Simulation summary

Crystal & Symmetry & Method & Result \\
\hline
Sr2CrWO6 & I4/mmm & hybrid DFT (HSE06) & theoretical E_gap 0.80 eV \\
Cs2RbAmF6 & R-3m & r2SCAN shifted to the HSE06 gap & zero-frequency electronic refractive index 1.44; high-frequency relative permittivity 2.08; optical constant n at 589 nm 1.45; long-wavelength birefringence 0.008; Δn(589 nm) 0.008; Abbe number V_d 88 \\
CaHf3Zr2N6 & C2/m & DFT (r2SCAN) & absorption cross section per particle volume (C_abs/V) for a small sphere immersed in water, 400 to 700 nm 45 μm²/μm³; absorption cross section per particle volume (C_abs/V) for a small sphere immersed in water, 700 to 1350 nm 3.3 μm²/μm³ \\
CaSc2MoO6 & P1 & r2SCAN+U shifted to the HSE06 gap & zero-frequency electronic refractive index 2.12; high-frequency relative permittivity 4.50; optical constant n at 589 nm 2.23; long-wavelength birefringence 0.111; Δn(589 nm) 0.163; lowest photon energy with direct absorption coefficient α_dir ≥ 1 μm⁻¹ 2.17 eV \\